Simulation summary

## Zr₅CuGe₃ in P6₃/mcm, No. 193
DFT (r2SCAN) results
D(E_F): 0.67 per eV per atom

## Co3NiSb12 in R-3
DFT (r2SCAN) results
D(E_F): 0.29 per eV per atom

## FeNb₄S₈ in C2/m, No. 12
r2SCAN+rVV10 results
D(E_F): 0.39 per eV per atom

## La₅AlTe₄ in I4/m, No. 87
r2SCAN+rVV10 results
D(E_F): 0.44 per eV per atom

## Sc₄SnN₂S in P-6m2, No. 187
DFT (r2SCAN) results
D(E_F): 0.34 per eV per atom

## ScRhPtCu in Pmmm, No. 47
DFT (r2SCAN) results
D(E_F): 0.50 per eV per atom

## Fe₃V₅O₁₆ in P2, No. 3
r2SCAN+U results
D(E_F): 0.011 per eV per atom

## Ti5Ir4Pd in P4/mmm
DFT (r2SCAN) results
D(E_F): 0.84 per eV per atom

## Y₂Au in Pnma, No. 62
DFT (r2SCAN) results
D(E_F): 0.84 per eV per atom

## Ti₂Rh₃ in I4/mmm, No. 139
DFT (r2SCAN) results
D(E_F): 0.75 per eV per atom

## Ca₆RhSb₂ in P-62m, No. 189
r2SCAN+rVV10 results
D(E_F): 0.30 per eV per atom

## La₂Cu₂Sn in Cmmm, No. 65
DFT (r2SCAN) results
D(E_F): 0.70 per eV per atom

## HfTaMn2Ir2Al2 in P-4m2
DFT (r2SCAN) results
D(E_F): 0.51 per eV per atom

## Co2RhSe6 in C2/m
DFT (r2SCAN) results
D(E_F): 0.22 per eV per atom

## Mn₆AlSi in P4/mmm, No. 123
DFT (r2SCAN) results
D(E_F): 0.55 per eV per atom

## cubic HgTe in F-43m, No. 216
r2SCAN+rVV10 results
D(E_F): 0.005 per eV per atom

## Ca4Cu3In in Pmm2
DFT (r2SCAN) results
D(E_F): 0.61 per eV per atom

## Fe₃Ir in Fm-3m, No. 225
DFT (r2SCAN) results
D(E_F): 0.28 per eV per atom

## Sc₃PdGa₃Si₂ in P-62m, No. 189
DFT (r2SCAN) results
D(E_F): 0.41 per eV per atom

## TiTaMoGa in P4mm, No. 99
DFT (r2SCAN) results
D(E_F): 0.36 per eV per atom

## MgAg₂Ga₆ in P2₁/c, No. 14
DFT (r2SCAN) results
D(E_F): 0.32 per eV per atom

## Rh₂AgSi in P4/mmm, No. 123
DFT (r2SCAN) results
D(E_F): 0.46 per eV per atom

## CsTi₃F₉ in C2/m, No. 12
r2SCAN+U results
D(E_F): 0.23 per eV per atom

## Re2Co21B6 in Fm-3m
DFT (r2SCAN) results
D(E_F): 0.95 per eV per atom